Computed values

HSE06 gives Ag2Cr3NbS8 (silver chromium niobium sulfide) (R-3m) (magnetic configuration: parallel) a magnetic moment of 0.6 μB per atom.
r2SCAN predicts that CsTmO2 (cesium thulium oxide) (R-3m) (at the lattice parameters of RbTmO2) has a magnetic moment of 0.5 μB per atom.
r²SCAN-L gives intermetallic YbCu2 (Fd-3m) (at the lattice parameters of YbPt2) (remark: 4f moments left out) a magnetic moment of 0.0 μB per atom.
r2SCAN gives Hf2Ir2Co2InZn (P-4m2) a magnetic moment of 0.2 μB per atom.
r²SCAN+rVV10 predicts that intermetallic CrGa3 (I4/mmm) (at the lattice parameters of CrAl3) has a magnetic moment of 0.7 μB per atom.
PBEsol gives Ti2Rh2Co2ZnAl (P4mm) a magnetic moment of 0.1 μB per atom.
LDA gives intermetallic NiW (Pm-3m) (at the lattice parameters of NiMn) a magnetic moment of 0.0 μB per atom.
PBEsol+SOC predicts that CoSnBr6 (R-3) has a magnetic moment of 0.4 μB per atom.